Computed values

DFT-r2SCAN run on Pt9 Sb2 Y1 (#123) finished: elastic constant (C11) = 257 GPa, elastic constant (C12) = 167 GPa, elastic constant (C13) = 176 GPa, elastic constant (C33) = 253 GPa, elastic constant (C44) = 58.1 GPa, elastic constant (C66) = 34.3 GPa
DFT-r2SCAN run on Cu2 Rh1 Ta1 (#119) (remark: elastically unstable) finished: elastic constant (C11) = 228 GPa, elastic constant (C12) = 246 GPa, elastic constant (C13) = 178 GPa, elastic constant (C33) = 335 GPa, elastic constant (C44) = 86.3 GPa, elastic constant (C66) = 144 GPa
r2SCAN+rVV10 run on defect chalcopyrite CdAl2Te4 (I-4) finished: elastic constant (C16) = 0.5 GPa
DFT-r2SCAN run on In3 Mg1 (#221) finished: elastic constant (C11) = 64.0 GPa, elastic constant (C12) = 36.4 GPa, elastic constant (C44) = 10.0 GPa
DFT-r2SCAN run on Ca2P2O7·2H2O (P-1) finished: elastic constant (C24) = 8.1 GPa, elastic constant (C25) = -2.3 GPa, elastic constant (C26) = 11.3 GPa, elastic constant (C34) = -7.6 GPa, elastic constant (C35) = 5.1 GPa, elastic constant (C36) = 1.7 GPa
DFT-r2SCAN run on Ba1 Bi2 Ga2 O7 (#5) finished: elastic constant (C11) = 105 GPa, elastic constant (C12) = 49.7 GPa, elastic constant (C13) = 23.8 GPa, elastic constant (C22) = 76.3 GPa, elastic constant (C23) = 11.2 GPa, elastic constant (C33) = 49.2 GPa
DFT-r2SCAN run on La2Pt2Al (C2/c) finished: elastic constant (C46) = 1.8 GPa
r2SCAN+rVV10 run on Ag1 Ba1 Cu1 Sb2 (#129) finished: elastic constant (C11) = 93.6 GPa, elastic constant (C12) = 46.2 GPa, elastic constant (C13) = 51.1 GPa, elastic constant (C33) = 90.7 GPa, elastic constant (C44) = 37.7 GPa, elastic constant (C66) = 28.5 GPa
DFT-r2SCAN run on Ga3 Mn1 (#62) finished: elastic constant (C44) = 72.4 GPa, elastic constant (C55) = 38.3 GPa, elastic constant (C66) = 54.5 GPa
DFT-r2SCAN run on Ni3 S8 V2 (#55) finished: elastic constant (C11) = 52.5 GPa, elastic constant (C12) = 17.6 GPa, elastic constant (C13) = 14.6 GPa, elastic constant (C22) = 76.2 GPa, elastic constant (C23) = 17.3 GPa, elastic constant (C33) = 179 GPa
DFT-r2SCAN run on As4 Ni1 Pd3 Ti2 Zr1 (#6) finished: elastic constant (C11) = 183 GPa, elastic constant (C12) = 104 GPa, elastic constant (C13) = 95.4 GPa, elastic constant (C22) = 194 GPa, elastic constant (C23) = 112 GPa, elastic constant (C33) = 254 GPa
DFT-r2SCAN run on LaCu2GaSi (P4/nmm) finished: elastic constant (C11) = 193 GPa, elastic constant (C12) = 41.1 GPa, elastic constant (C13) = 77.1 GPa, elastic constant (C33) = 155 GPa, elastic constant (C44) = 77.8 GPa, elastic constant (C66) = 52.0 GPa
r2SCAN+rVV10 run on NbS2Br2 (P-1) finished: elastic constant (C11) = 98.6 GPa, elastic constant (C12) = 19.8 GPa, elastic constant (C13) = 8.6 GPa, elastic constant (C22) = 88.9 GPa, elastic constant (C23) = 7.4 GPa, elastic constant (C33) = 27.4 GPa
DFT-r2SCAN run on Ti4Ir3Cu (Fmmm) finished: elastic constant (C44) = 92.0 GPa, elastic constant (C55) = 77.2 GPa, elastic constant (C66) = 101 GPa
DFT-r2SCAN run on Fe3 Ni1 (#225) finished: elastic constant (C11) = 267 GPa, elastic constant (C12) = 146 GPa, elastic constant (C44) = 123 GPa
r2SCAN+rVV10 run on C15H10KNO5 (#4) finished: elastic constant (C11) = 46.0 GPa, elastic constant (C12) = 14.3 GPa, elastic constant (C13) = 22.3 GPa, elastic constant (C22) = 32.6 GPa, elastic constant (C23) = 14.5 GPa, elastic constant (C33) = 39.2 GPa
DFT-r2SCAN run on monoclinic LaVO4 finished: elastic constant (C11) = 223 GPa, elastic constant (C12) = 58.1 GPa, elastic constant (C13) = 62.7 GPa, elastic constant (C22) = 190 GPa, elastic constant (C23) = 68.7 GPa, elastic constant (C33) = 162 GPa
r2SCAN+rVV10 run on Ba5AuAs (P21/m) finished: elastic constant (C44) = 7.6 GPa, elastic constant (C55) = 7.1 GPa, elastic constant (C66) = 3.7 GPa, elastic constant (C15) = 1.2 GPa, elastic constant (C25) = -0.9 GPa, elastic constant (C35) = -2.8 GPa
DFT-r2SCAN run on Cu3 Y1 Zn2 (#65) finished: elastic constant (C44) = 56.5 GPa, elastic constant (C55) = 45.8 GPa, elastic constant (C66) = 46.4 GPa
DFT-r2SCAN run on Ge1 Pt1 Zr1 (#62) finished: elastic constant (C11) = 270 GPa, elastic constant (C12) = 132 GPa, elastic constant (C13) = 119 GPa, elastic constant (C22) = 275 GPa, elastic constant (C23) = 134 GPa, elastic constant (C33) = 333 GPa
r2SCAN+U run on MgCoSnF6 (P312) finished: elastic constant (C11) = 122 GPa, elastic constant (C12) = 68.5 GPa, elastic constant (C13) = 61.8 GPa, elastic constant (C33) = 80.7 GPa, elastic constant (C44) = 33.2 GPa, elastic constant (C15) = 10.4 GPa
r2SCAN+U run on Cr1 O5 Ti2 (#2) finished: elastic constant (C11) = 337 GPa, elastic constant (C12) = 146 GPa, elastic constant (C13) = 124 GPa, elastic constant (C22) = 328 GPa, elastic constant (C23) = 155 GPa, elastic constant (C33) = 323 GPa
DFT-r2SCAN run on Al2 Cu3 Pd1 (#70) finished: elastic constant (C11) = 281 GPa, elastic constant (C12) = 124 GPa, elastic constant (C13) = 63.3 GPa, elastic constant (C22) = 217 GPa, elastic constant (C23) = 126 GPa, elastic constant (C33) = 283 GPa
DFT-r2SCAN run on Co1 Hf2 Si2 (#12) finished: elastic constant (C11) = 318 GPa, elastic constant (C12) = 132 GPa, elastic constant (C13) = 85.2 GPa, elastic constant (C22) = 279 GPa, elastic constant (C23) = 100 GPa, elastic constant (C33) = 333 GPa
r2SCAN+U run on B1 Co1 H1 O9 P2 Pb1 (#2) finished: elastic constant (C45) = -4.6 GPa, elastic constant (C46) = -7.1 GPa, elastic constant (C56) = -5.4 GPa
r2SCAN+rVV10 run on Ba2 Mg2 Sb3 (#12) finished: elastic constant (C44) = 29.8 GPa, elastic constant (C55) = 27.7 GPa, elastic constant (C66) = 20.6 GPa, elastic constant (C15) = -6.6 GPa, elastic constant (C25) = 3.5 GPa, elastic constant (C35) = -1.9 GPa
DFT-r2SCAN run on SrGeRuO6 (P-31c) finished: elastic constant (C11) = 222 GPa, elastic constant (C12) = 127 GPa, elastic constant (C13) = 57.2 GPa, elastic constant (C33) = 115 GPa, elastic constant (C44) = 38.5 GPa, elastic constant (C15) = 22.7 GPa
DFT-r2SCAN run on Sc2 Si3 (#43) finished: elastic constant (C11) = 212 GPa, elastic constant (C12) = 59.9 GPa, elastic constant (C13) = 67.0 GPa, elastic constant (C22) = 179 GPa, elastic constant (C23) = 80.0 GPa, elastic constant (C33) = 169 GPa
r2SCAN+U run on Co2 Cu1 F6 (#136) (remark: elastically unstable) finished: elastic constant (C11) = 129 GPa, elastic constant (C12) = 109 GPa, elastic constant (C13) = 97.0 GPa, elastic constant (C33) = 198 GPa, elastic constant (C44) = -13.1 GPa, elastic constant (C66) = 94.7 GPa
DFT-r2SCAN run on ZnInF5 (C2/c) finished: elastic constant (C46) = -4.5 GPa
DFT-r2SCAN run on ordered Ba0.125Sr0.75Ca0.125 (#12) finished: elastic constant (C46) = -2.3 GPa
DFT-r2SCAN run on GeO2 (C2) finished: elastic constant (C11) = 50.8 GPa, elastic constant (C12) = 13.9 GPa, elastic constant (C13) = 16.8 GPa, elastic constant (C22) = 58.7 GPa, elastic constant (C23) = 9.2 GPa, elastic constant (C33) = 74.6 GPa